Computed values

[r²SCAN] TaMo₂N₃ (Pmn2₁), ISPIN = 1: bulk modulus K = 348 GPa
[r²SCAN] Cu₂RhTiO₆ (P-1): atomic volume = 10.4 Å³ per atom
[r2SCAN+rVV10] ordered LiIn₀.₅Al₀.₅Te₂ (I-4): atomic volume = 31.1 Å³ per atom
[r²SCAN] Tl₄TiO₄ (P4₂/n): theoretical density = 7.69 g/cm3, decomposition energy (negative if stable) = 54 meV per atom, cohesion energy = 4.26 eV/atom